{"formula": "m-HfO2", "case": "substitutional Sr on the Hf site neighboring a H interstitial (Sr_Hf–H_i), net spin 1 μB at charge 0 and 0 μB at charge -1", "xc": "DD-r2SCAN", "remark": "one charge is never the lowest (negative U); the host also self-traps holes; from an extrapolated curve; such barriers missed their lab check, and real ones can be far lower", "classical hole-capture energy barrier from the crossing of the configuration-coordinate curves, initial charge -1 [eV]": 0.00, "hole capture barrier from Marcus theory (initial charge state -1) [eV]": 0.00}